Computed values

IrPt in R-3m, #166 (-1.5% isotropic strain within the (10-10) plane) was studied in r2SCAN, where its density of states within about 0.2 eV of the Fermi level equals 1.186 states/eV per atom, its mean Fermi velocity equals 5.274 10⁵ m/s, its energy relative to the unstrained cell equals 10.76 meV/atom and its mean in-plane stress, positive in tension equals -8.034 GPa.

Within rev-vdW-DF2, MgSe₂Sn in P-6m2, #187 (remark: doubtful) is found to have a density of states within about 0.2 eV of the Fermi level of 0.104 states/eV per atom.

When FePt (CuAuI type, P4/mmm) is measured, the ordered moment is 2.8 μB (for Fe, 300 K, atomically ordered). FePt in R-3m was studied in LDA, where its density of states within about 0.2 eV of the Fermi level equals 0.853 states/eV per atom, its mean Fermi velocity equals 4.069 10⁵ m/s, its spin polarisation near the Fermi level equals -53.79 % and its largest spin moment on one atom equals 2.902 μB.

When Ir (Fm-3m) is measured, the shear modulus is 210 GPa (fcc, 298 K, annealed), the Young's modulus is 530 GPa, the C11 is 580 GPa (fcc, 298 K) and the C12 is 242 GPa (fcc, 298 K). Within PBE, fcc Ir in Fm-3m is found to have a density of states within about 0.2 eV of the Fermi level of 0.941 states/eV per atom, a mean Fermi velocity of 7.743 10⁵ m/s, a shear modulus (Hill average) of 223.4 GPa, a Young's modulus (Hill average) of 552.7 GPa, an elastic constant C11 of 587.1 GPa and an elastic constant C12 of 231.3 GPa.

Within r2SCAN+rVV10, ordered Sn₀.₂₅Si₀.₂₅Ge₀.₅ in R3m, #160 is found to have a density of states within about 0.2 eV of the Fermi level of 0.032 states/eV per atom.

Within revTPSS, ordered W₀.₅Mo₀.₅Ge₀.₅Si₁.₅ in P4mm, #99 (+1% isotropic strain within the (001) plane) is found to have a density of states within about 0.2 eV of the Fermi level of 0.102 states/eV per atom.

AlGeSr in P-6m2, #187 was studied in r2SCAN, where its density of states within about 0.2 eV of the Fermi level equals 0.388 states/eV per atom and its mean Fermi velocity equals 6.180 10⁵ m/s.

ordered Sn₀.₅Ge₀.₅ in I2₁2₁2₁, #24 (-2.4% isotropic strain within the (001) plane) was studied in LDA, where its density of states within about 0.2 eV of the Fermi level equals 0.054 states/eV per atom.

AsEuPZn₂ in P3m1, #156 was studied in PBEsol, where its density of states within about 0.2 eV of the Fermi level equals 0.685 states/eV per atom, its spin polarisation near the Fermi level equals 94.13 % and its largest spin moment on one atom equals 6.553 μB.

AgCuN in P-6m2, #187 was studied in rSCAN, where its density of states within about 0.2 eV of the Fermi level equals 0.378 states/eV per atom and its mean Fermi velocity equals 5.457 10⁵ m/s.

Within PBEsol, SrCaCu2O4 in I4/mmm (+1% biaxial strain in the (001) plane) is found to have a density of states within about 0.2 eV of the Fermi level of 0.198 states/eV per atom.

MnCo in P-6m2 (+1.5% uniaxial strain along [0001]) was studied in TPSS, where its density of states within about 0.2 eV of the Fermi level equals 1.342 states/eV per atom and its mean Fermi velocity equals 3.146 10⁵ m/s.

Within PBE+rVV10L, InKPd in F-43m, #216 (under 4.5 GPa) is found to have a density of states within about 0.2 eV of the Fermi level of 0.504 states/eV per atom.

CuO₂Sn in P4mm, #99 (-1% uniaxial strain parallel to [100]) was studied in PW91, where its density of states within about 0.2 eV of the Fermi level equals 0.411 states/eV per atom and its mean Fermi velocity equals 3.518 10⁵ m/s.

Within PBEsol, ordered W₀.₅Mo₀.₅N in P-3m1, #164 (+2.4% isotropic strain within the (0001) plane) is found to have a density of states within about 0.2 eV of the Fermi level of 0.440 states/eV per atom, a mean Fermi velocity of 7.151 10⁵ m/s, an energy relative to the unstrained cell of 24.27 meV/atom and a mean in-plane stress, positive in tension of 15.94 GPa.

CNTi₂ in R-3m, #166 (-2.4% uniaxial strain parallel to [1-100]) was studied in PBE, where its density of states within about 0.2 eV of the Fermi level equals 0.329 states/eV per atom, its mean Fermi velocity equals 5.961 10⁵ m/s, its energy relative to the unstrained cell equals 8.514 meV/atom and its uniaxial stress, positive in tension equals -11.48 GPa.